Computed values

* decomposition of surface-bound SiHCl$_3$ to surface-bound SiHCl$_2$ and chlorine adatom on Rh(100): RPBE//rev-vdW-DF2 (remark: it probably has a faster way to split; further bonds break past the saddle) apparent activation barrier, referenced to the gas-phase reactant 0.81 eV
* the reaction Ru(acac)3* → Ru(CH3C(O)CHC(CH2)O)(acac)2* + H* on Ru(0001) precovered with 5.7 CO per nm², 1.59 nm² cell, acac: acetylacetonate: r2SCAN+rVV10//rev-vdW-DF2 (remark: the same calculation in rev-vdW-DF2 missed its lab check on clean surfaces' barriers; any barrier to entering the layer is left out) apparent activation barrier, referenced to the gas-phase reactant -3.38 eV
* the reaction MoCl5* → MoCl4* + Cl* on Mo(321) precovered with 7.2 CO per nm², 1.11 nm² cell: optB88-vdW//rev-vdW-DF2 (remark: the same calculation in rev-vdW-DF2 missed its lab check on clean surfaces' barriers; the layer rearranges into a higher form than its reference, and a lower one may exist; any barrier to entering the layer is left out) apparent activation barrier, referenced to the gas-phase reactant -4.27 eV